DFT results

Compound; Space group; Case; Theory; Remark; Result
SiSe; Cmc21; -; DFT (r2SCAN); -; "ρ_calc 3.47 g/cm^3; decomposition energy ΔE_d (compound minus competing phases) 54 meV/atom; atomisation energy per atom 3.94 eV/atom"
In5TlS6; P2_1/m; -; hybrid DFT (HSE06); -; theoretical E_g (direct) 1.73 eV
SrCs2P2O7; C2/c; -; hybrid DFT (HSE06); -; theoretical band gap 6.87 eV
MoGd2O6; I4_1/acd; -; r²SCAN+U; -; "ρ_calc 7.00 g/cm^3; decomposition energy ΔE_d (compound minus competing phases) 11 meV/atom"
Os2Hf; I4_1/amd; start: r²SCAN; G₀W₀@r²SCAN; -; "hot-electron lifetime at 2 eV (G0W0) 7.41 fs; λ_IMFP of electrons at an energy of 2 eV (G0W0) 2.9 nm; τ_h at 2 eV (G₀W₀) 3.5 fs; hole λ_inel (2 eV, G₀W₀) 0.9 nm; λ_IMFP of electrons at an energy of 5 eV (G0W0) 0.7 nm"
NdW6S8; R-3; -; r²SCAN+rVV10; 4f moments left out; magnetic moment per atom 0.00 μB/atom
PaAs2; P4/nmm; -; r²SCAN+rVV10; -; magnetic moment per atom 0.00 μB/atom
Mo2MgLa4O12; R-3; -; r²SCAN+U; -; "maximum local moment m_max 0.53 Bohr magnetons; net magnetization 0.00 T; energy by which FM order is favored over the best competing order -5 meV per magnetic atom"
Zn4MgO5; Cmc2_1; -; r²SCAN, for one domain at 0 K; -; magnitude of the longitudinal piezoelectric coefficient d_33 along c 12.8 pC/N
calcium gadolinium aluminum oxide; Aem2; -; DFT (r2SCAN); -; bulk modulus B_0 166 GPa
Ta3ZrC4; I4/mmm; -; DFT (r2SCAN); -; "ρ_calc 12.30 g/cm^3; decomposition energy ΔE_d (compound minus competing phases) 16 meV/atom; atomisation energy per atom 8.25 eV/atom; DOS at E_F 0.29 per eV per atom"
CuRh4Sc3; R-3m; -; DFT (r2SCAN); -; "line resistivity at 8 nm linewidth and 300 K (square cross-section, r2SCAN with any spin-orbit coupling correction) 30.8 uOhm cm; Drude momentum relaxation time of electrons at 300 K in r2SCAN, with any spin-orbit coupling correction included 25.7 fs; ρ_ph(77 K) from Ziman's formula (r2SCAN, with any SOC correction) 1.88 uOhm cm; bare plasma frequency from the r2SCAN functional, after any correction for spin-orbit effects 4.03 eV; relative temperature coefficient of the electron-phonon resistivity, d(ln ρ)/dT, at 300 K 0.361 % per K; r2SCAN electrical resistivity anisotropy ratio (max/min, including any SOC correction) 1.12"
Cd3PI3; Pm; -; r²SCANh; -; theoretical band gap 2.35 eV
TaTiCaNaO6; Pc; -; DFT (r2SCAN); -; "ρ_calc 5.64 g/cm^3; decomposition energy ΔE_d (compound minus competing phases) 12 meV/atom; atomisation energy per atom 6.43 eV/atom"
Sc2ReSi2; C2/m; -; r²SCAN, harmonic; -; "minimum optical phonon frequency at q = 0 (r2SCAN, imaginary given as negative) 120 1/cm; largest vibrational wavenumber at the Brillouin-zone centre (r2SCAN, LO shift omitted) 433 1/cm; lowest cell-doubling phonon frequency (r2SCAN, negative if imaginary) -38 1/cm; phonon ω_min (r2SCAN, negative if imaginary, else 0) -38 1/cm; highest phonon frequency calculated with r2SCAN 452 1/cm"
Zr2La2O5S2; I4/mmm; -; DFT (r2SCAN); -; formation energy per atom -3.41 eV/atom